DFT results

Calculations on an ordered monolayer of the thiol C2H6S (R-SH → RS* + ½ H2, R = ethyl) on unmodified copper (100) (4.51 molecules per nm², 2 per cell) with BEEF-vdW on rev-vdW-DF2 geometries (remark: not checked against measurements; without the metal adatoms that real thiolates bind) yield a per-molecule reaction energy ΔE<sub>r</sub> (from the uncoated surface and gaseous reactant, ΔE<sub>r</sub> < 0 favorable) of -1.12 eV. Calculations on an ordered monolayer of the phosphonic acid C8H19O3P (R-PO(OH)2 → RPO3H* + H*, R = octyl, H* on a surface anion) on adsorbate-free α-Al<sub>2</sub>O<sub>3</sub>(0001) (2.56 molecules per nm², 1 per cell) with r2SCAN+rVV10 on rev-vdW-DF2 geometries (remark: not checked against measurements; protons moved, so the layer isn't quite the equation's product; includes a rearrangement of the surface) yield a per-molecule reaction energy ΔE<sub>r</sub> (from the uncoated surface and gaseous reactant, ΔE<sub>r</sub> < 0 favorable) of -5.12 eV. Calculations on an ordered monolayer of the alcohol C8H18O (R-OH → RO* + H*, R = octyl, H* on a surface anion) on pristine m-HfO<sub>2</sub>(001) (2.53 molecules per nm², 2 per cell) with optB88-vdW on rev-vdW-DF2 geometries (remark: not checked against measurements) yield a per-molecule reaction energy ΔE<sub>r</sub> (from the uncoated surface and gaseous reactant, ΔE<sub>r</sub> < 0 favorable) of -3.05 eV. With r2SCAN+rVV10 on rev-vdW-DF2 geometries, we obtain for an ordered monolayer of the thiol C7H8S (R-SH → RS* + ½ H2, R = benzyl) on unmodified tungsten (110) (4.04 molecules per nm², 2 per cell) (remark: not checked against measurements) a per-molecule reaction energy ΔE<sub>r</sub> (from the uncoated surface and gaseous reactant, ΔE<sub>r</sub> < 0 favorable) of -3.04 eV and a substrate work function before coating of 5.02 eV. Calculations on an ordered monolayer of the phosphonic acid C11H25O4P (R-PO(OH)2 → RPO3H* + ½ H2, R = 11-hydroxyundecyl) on unmodified molybdenum (110) (3.58 molecules per nm², 1 per cell) with BEEF-vdW on rev-vdW-DF2 geometries (remark: not checked against measurements) yield a per-molecule reaction energy ΔE<sub>r</sub> (from the uncoated surface and gaseous reactant, ΔE<sub>r</sub> < 0 favorable) of -2.90 eV and a substrate work function before coating of 4.79 eV. With r2SCAN+rVV10 on rev-vdW-DF2 geometries, we obtain for an ordered monolayer of the carboxylic acid C3H6O2 (R-COOH → RCOO* + ½ H2, R = ethyl) on unmodified ruthenium (0001) (5.29 molecules per nm², 1 per cell) (remark: not checked against measurements) a per-molecule reaction energy ΔE<sub>r</sub> (from the uncoated surface and gaseous reactant, ΔE<sub>r</sub> < 0 favorable) of -1.68 eV and a substrate work function before coating of 5.16 eV. With r2SCAN+rVV10 on rev-vdW-DF2 geometries, we obtain for an ordered monolayer of the thiol C2H6S (R-SH → RS* + H*, R = ethyl, H* on a surface anion) on clean Cu<sub>2</sub>O(111) surface (4.84 molecules per nm², 3 per cell) (remark: not checked against measurements; a non-stoichiometric surface may be more stable; the molecules pull a cation off the surface, and may etch it) a per-molecule reaction energy ΔE<sub>r</sub> (from the uncoated surface and gaseous reactant, ΔE<sub>r</sub> < 0 favorable) of -1.94 eV. With BEEF-vdW on rev-vdW-DF2 geometries, we obtain for an ordered monolayer of the amine C12H27N (R-NH2 → RNH2*, R = dodecyl) on bare TiN(100) (4.48 molecules per nm², 2 per cell) (remark: not checked against measurements) a per-molecule reaction energy ΔE<sub>r</sub> (from the uncoated surface and gaseous reactant, ΔE<sub>r</sub> < 0 favorable) of -1.32 eV and a substrate work function before coating of 3.14 eV. Calculations on an ordered monolayer of the thiol C12H26S (R-SH → RS* + H*, R = dodecyl, H* on a surface anion) on pristine (101) face of TiO<sub>2</sub> in the anatase structure (2.58 molecules per nm², 1 per cell) with rev-vdW-DF2 (remark: not checked against measurements; protons moved, so the layer isn't quite the equation's product) yield a per-molecule reaction energy ΔE<sub>r</sub> (from the uncoated surface and gaseous reactant, ΔE<sub>r</sub> < 0 favorable) of -1.74 eV and an area-normalized reaction energy with respect to the uncoated substrate and the vapor (negative values favorable) of -4.5 eV/nm².